{"formula": "4H-SiC", "sg": "P63mc", "case": "Cl_C–P_Si pair, 4H polytype, charge 0, Cs symmetry, atom: the defect's P, with 3 C and 3 Si as neighbours", "xc": "r2SCAN meta-GGA", "Einstein frequency along the stiffest axis (all other atoms fixed) [cm-1]": 528, "ν̃_E (intermediate-stiffness axis, all other atoms fixed) [cm-1]": 525, "single-atom vibrational frequency in the softest direction with all other atoms frozen [cm-1]": 388}
{"formula": "IrO2", "sg": "P42/mnm", "case": "Cl trapped at a vacancy of O, Cl next to 3 Ir and 5 O", "xc": "r2SCAN+rVV10 on rescaled r2SCAN geometries", "remark": "not checked against measurements", "interstitial Cl–vacancy binding energy without zero-point correction (positive = attractive) [eV]": 6.67, "zero-point-corrected vacancy binding energy E_bind of interstitial Cl (ZPE from r2SCAN, positive when binding is favorable) [eV]": 6.66}
{"formula": "the gas-phase ligand exchange W((CH3)3CN)2(N(CH3)2)2 + AlH3 → WH((CH3)3CN)2(N(CH3)2) + AlH2(N(CH3)2)", "xc": "r2SCAN-D4//ωB97X-D3(BJ) (ωB97X-V for some structures)", "remark": "not checked against measurements", "H(TS) − ΣH(isolated starting reactants) at 298 K for step 2 of 2 on the singlet path [kJ mol⁻¹]": -103.6}
{"formula": "SiO2(101) surface (α-cristobalite) bearing 4.9 OH/nm² as single silanols", "case": "reaction O-Co(acac)2* + H2O → O-Co(OH)(acac)* + Hacac (co-reactant's ligand exchange; following O-H* + Co(acac)3 → O-Co(acac)2* + Hacac; the grafted Co is bonded to one O and one OH of the surface), periodic surface cell, 1.63 nm²", "xc": "RPBE//r2SCAN+rVV10", "remark": "r2SCAN+rVV10 missed its lab check on barriers; a lower path may exist; a spin crossing wasn't calculated", "activation energy from the adsorbed state [eV]": 1.15, "backward barrier from the adsorbed products [eV]": 0.01}
{"formula": "reaction O2* → 2 O* on Ru(10-15) precovered with 2.2 tmm per nm²", "case": "1.35 nm² cell, tmm: trimethylenemethane", "xc": "rev-vdW-DF2", "remark": "this method missed its lab check on clean surfaces' barriers; counts from the reactant's rearranged layer; the search may have missed a lower arrangement of the layer; any barrier to entering the layer is left out; no saddle was found on the path", "E_max(proposed path) − E(gas-phase reactant) [eV]": -3.00}
{"formula": "reactant complex of the gas-phase abstraction Rh(MeCp)(chd) + CH3 → Rh(cyclo[C(CH2)CHCHCHCH])(chd) + CH4", "case": "doublet; chd: 1,3-cyclohexadiene", "xc": "PW6B95-D3(BJ)//ωB97X-D3(BJ)", "remark": "not checked against measurements", "298 K enthalpy referenced to the isolated reactants [kJ mol⁻¹]": -3.3}
{"formula": "a shorted capacitor of wurtzite Al0.67Sc0.33N (0001) between Pt(111) electrodes", "case": "8 cation planes thick, ordered alloy with zigzag chains of the rarer cation, fcc Pt strained to fit the film, abrupt single-domain model, with Ga in place of all the outermost cations at its top interface, polarized away from the top interface, planes counted from the interface that the polarization points away from", "xc": "r2SCAN+rVV10", "remark": "not checked against measurements", "out-of-plane polar displacement of cations relative to anions in cation layer 1 [angstrom]": 0.50, "out-of-plane polar displacement of cations relative to anions in cation layer 2 [angstrom]": 0.50, "out-of-plane polar displacement of cations relative to anions in cation layer 3 [angstrom]": 0.52, "out-of-plane polar displacement of cations relative to anions in cation layer 4 [angstrom]": 0.52, "out-of-plane polar displacement of cations relative to anions in cation layer 5 [angstrom]": 0.52, "out-of-plane polar displacement of cations relative to anions in cation layer 6 [angstrom]": 0.52}
{"formula": "vacancy of Pt beside an adatom of H in free-standing monolayer 1T-PtSe2", "xc": "dielectric-dependent range-separated hybrid r2SCAN", "remark": "depends on the cell's size; an unsure charge correction; such values missed their lab check", "(+2/+1) CTL above the VBM [eV]": -0.12, "(+2/+1) CTL below the CBM [eV]": 2.59, "vacuum-referenced (+2/+1) charge transition level [eV]": -6.56}
{"formula": "a-GaZnO (Ga:Zn = 5:1)", "case": "H atom (neighbours Ga at 1.53 Å (which has 3 O), Zn at 2.17 Å (5 O); nearest O at 2.43 and 2.62 Å) at interstitial H (charge -1; as H on metal; nearest metals Ga at 1.5 Å, Zn at 2.2 Å, Ga at 2.7 Å, Ga at 3.0 Å and Ga at 3.3 Å)", "xc": "HSE06 on r2SCAN geometries", "remark": "such values missed their lab check, which had only other elements; a learned potential made the glass; usually not the lowest form at this charge; includes a lasting rearrangement of the glass", "²H QCC (C_Q) [MHz]": 0.086, "ηQ": 0.11}
{"formula": "o-phase Hf0.5Zr0.5O2(100) on an amorphous SiO2 layer", "case": "Zr atom (bonded to 6 O at 2.05 to 2.26 Å and 1 Si at 2.83 Å; 4.0 Å from the defect's centre; 1.4 Å into the orthorhombic Hf0.5Zr0.5O2 from the interface) at an O vacancy with added H (charge -1; 0.3 Å into the amorphous SiO2 from the interface) in a stack", "xc": "HSE06 hybrid DFT", "remark": "one small model of the interface; the alloy is an ordered stand-in; atoms move off their sites", "ground-state Zr partial charge from intrinsic atomic orbitals [e]": 1.52}
{"formula": "adsorbed CH3CH(CH3)CH3 → adsorbed CH3CH(CH2)CH3 + adsorbed H on θ-CuAl2(101) with Al/Cu termination", "xc": "optB88-vdW//rev-vdW-DF2", "remark": "the same calculation in rev-vdW-DF2 missed its lab check", "activation energy (Ea) relative to the adsorbed reactant state [eV]": 1.69, "apparent activation barrier, referenced to the gas-phase reactant [eV]": 1.27}
{"formula": "Ge4SeS3", "sg": "P-1", "case": "Pd_Ge, ordered alloy, host site 2i (neighbors: 2 × S, 1 × Se, ⟨d⟩ = 2.48 Å)", "xc": "r2SCAN+rVV10 with HSE06 band edges", "highest stable charge state [e]": 0.00, "q_min (lowest stable charge state) [e]": -2}
{"formula": "TS2 for the aqueous H2O2 oxidation of the Si-Si bond in the Si(SiH3)(OH)2-SiH3 silicon cluster", "case": "1 further explicit water, etchant at 1 mol/L, multistep oxidation; at this point: Si-O forms, Si-Si breaks, O-O breaks and H transfer", "xc": "ωB97M-V/SMD//B3LYP-D4", "Wiberg bond index of the Si–Si bond to the leaving group": 0.69, "IAO atomic charge at the Si centre [e]": 1.20, "leaving-silicon IAO charge [e]": 0.28}
{"formula": "non-crystalline Al2O3 with OH, rearranged, then with added HCl at an areal density of 3.6 nm⁻²", "case": "recoil ejection of Cl from the surface, kick along the outward normal to the Cl atom, which has no covalent bonds to the surface and is outermost, 1.11 nm² cell at 0 K, one trajectory after a recoil of 6.957 eV", "xc": "r2SCAN molecular dynamics", "remark": "a learned potential made the glass", "out-of-plane kinetic energy of the chlorine atom at 8.68 fs [eV]": 6.60, "out-of-plane kinetic energy of the chlorine atom at 17.68 fs [eV]": 5.93, "out-of-plane kinetic energy of the chlorine atom at 26.68 fs [eV]": 5.26, "out-of-plane kinetic energy of the chlorine atom at 35.68 fs [eV]": 4.67, "out-of-plane kinetic energy of the chlorine atom at 46.18 fs [eV]": 4.07, "out-of-plane kinetic energy of the chlorine atom at 56.68 fs [eV]": 3.55}
{"formula": "a free-standing (111) film of 6 cation layers cut from polar orthorhombic (Pca21) Hf0.5Zr0.5O2", "case": "polar axis c, Hf and Zr in alternate planes, with 1 × (OH⁻ added on the positive face and H⁺ added on the negative face), doped with 2 N for O and 1 O vacancy per 45 Å² cell, dopants in the outermost cation layer at the polarization's positive face", "xc": "r2SCAN+rVV10", "remark": "not checked against measurements; includes a lasting rearrangement of the host; sensitive to the arrangement of H", "change in vacuum-level offset upon doping (positive-polarization face minus negative-polarization face) [eV]": -0.29}
{"formula": "HfO2 with the monoclinic P21/c structure and dual cation substitution by Si (6.25%) and Sn (6.25%)", "case": "fully relaxed, single Hf28Si2Sn2O64 SQS", "xc": "DFT-LDA", "remark": "not checked against measurements", "mean electronic dielectric constant": 4.89}
{"formula": "fluorine-modified reconstructed m-HfO2(001), with O replaced by 2 F (5.7 per 100 Å²)", "case": "recoil ejection of HfF from the surface, outward-normal kick to HfF (3× Hf-O, 3× Hf-F surface bonds, Hf at −1.69 Å relative to the highest atom), 1.06 nm² cell area, 0 K, one trajectory, 12.41 eV recoil, fragment comprising the kicked atoms and ligands that remained bound to them, less any that dissociated", "xc": "r2SCAN molecular dynamics", "remark": "may be off, as the trajectory didn't conserve energy well", "restoring force on the departing fragment at 183.32 fs [eV/Å]": 0.85, "restoring force on the departing fragment at 240.32 fs [eV/Å]": 0.67, "restoring force on the departing fragment at 306.18 fs [eV/Å]": 0.95}
{"formula": "the product complex of the gas-phase protolysis ZrH2Cl2 + H2 → ZrH3Cl + HCl", "case": "singlet", "xc": "PW6B95-D3(BJ)//ωB97X-D3(BJ)", "remark": "not checked against measurements", "298 K enthalpy referenced to the isolated reactants [kJ mol⁻¹]": 179.6}
{"formula": "In-Ga-Zn oxide (amorphous, 2:3:1 metal atomic ratio)", "case": "O atom (bonded to 3 In; 3.01 Å from the defect) at an O vacancy holding one H (charge -1; as H on metal; the missing O was bonded to 1 In, 2 Ga and 1 Zn; nearest metals Ga at 1.6 Å, Ga at 1.8 Å, Zn at 2.5 Å, In at 2.8 Å and Ga at 3.3 Å)", "xc": "HSE06 on r2SCAN geometries", "remark": "such values missed their lab check; a learned potential made the glass; metals trap two of the electrons, and in HSE06 such forms are almost never as stable as charge +1", "¹⁷O quadrupole coupling C_Q (eQV_zz/h) [MHz]": 5.50}
{"formula": "a-InGaO (In:Ga = 1:5)", "case": "Ga atom (with a share of the trapped electrons; neighbours O at 1.86, 1.90 and 1.99 Å; nearest metal Ga at 2.41 Å; 3.02 Å from the defect) at interstitial H (charge -1; as a hydroxyl; nearest metals Ga at 2.6 Å, Ga at 2.7 Å, Ga at 2.8 Å, Ga at 2.9 Å and Ga at 3.0 Å)", "xc": "HSE06 ΔSCF on r2SCAN geometries", "remark": "not checked against measurements; a learned potential made the glass; metals trap two of the electrons, and in HSE06 such forms are almost never as stable as charge +1; includes a lasting rearrangement of the glass; without the cell's charged background, about 0.2 eV higher per unit of positive charge", "Ga 2p core-level binding energy shift relative to the Ga average in the defect-free film [eV]": -0.63}
{"formula": "InSb(110) surface without adsorbates", "case": "reaction Ga(CH3)3(g) → Ga(CH3)2* + CH3* (dissociative adsorption; Ga(CH3)2 goes to the Sb atom and CH3 to the In atom) at two bonded surface atoms (bare In and bare Sb), periodic surface cell, 1.80 nm²", "xc": "RPBE//r2SCAN+rVV10", "remark": "r2SCAN+rVV10 missed its lab check on barriers", "activation energy from the adsorbed state [eV]": 0.25, "ΔE‡ measured from the infinitely separated reactants [eV]": 0.58, "Ea,rev [eV]": 0.41, "ΔE‡_overall, largest rise from any state to a subsequent one [eV]": 0.58}
{"formula": "C-type (bixbyite) Y2O3(111) without adsorbates", "case": "O atom (in C5H7O2; bonded to C, and to 2 Y of the surface) of reacted acetylacetone (enol) (split into C5H7O2 (on Y) and H (on O)), adsorbed at an areal density of 0.52/nm²", "xc": "r2SCAN on r2SCAN+rVV10 geometries", "remark": "other products may be lower", "Bader charge on O in the ground state [e]": -1.28, "atoms-in-molecules (AIM) charge on O with the core vacancy present and its charge counted [e]": -0.76, "extra electrons in the adsorbate's Bader volumes with the core hole relative to the ground state (overestimate of charge transfer)": 0.17}
{"formula": "Si0.5Ge0.5(100)-(2×1), with one H on each dimer atom", "case": "etch step (*Si)Ge(OH)3 + H2O(g) → *SiH + Ge(OH)4(g) (H2O breaking the last Ge-Si back bond; once the site has reacted with 2 H2O), at the Ge that starts bonded to O at 1.78, O at 1.79, O at 1.80 and Si at 2.39 Å, whose 2.39 Å bond breaks, 1.22 nm² cell", "xc": "HSE06-D3(BJ)//r2SCAN+rVV10", "remark": "its k-points omit Γ, so the gap may be too wide; one random arrangement of the alloy", "calculated band gap of the thin slab before the reaction step, including surface states [eV]": 2.22, "pre-reaction highest occupied energy level of the slab with respect to vacuum [eV]": -5.23, "E_LUMO (slab, before reaction, vs. vacuum) [eV]": -3.02, "calculated band gap of the thin slab at the transition state, including surface states [eV]": 1.94}
{"formula": "short-circuited TiN(111)/ZrO2(001)/TiN(111) capacitor with a polar Pca2_1 film and Ti-terminated electrodes", "case": "8 cation planes thick, rock-salt TiN strained to fit the film, abrupt single-domain model, polarization counted from cubic fluorite, with 1/2 O removed for each outermost cation at its top interface, polarized toward the top interface", "xc": "RPBE on r2SCAN+rVV10 geometries", "remark": "not checked against measurements; a band edge is near the Fermi level in r2SCAN+rVV10, so carriers may spill into the film; electrons in the film probably pin an interface's barrier; a band edge is near the Fermi level in r2SCAN+rVV10, so carriers may spill into the film in the reference capacitor; electrons in the film probably pin an interface's barrier in the reference capacitor", "change in electron barrier height at the top interface relative to the stoichiometric interface [eV]": -0.03}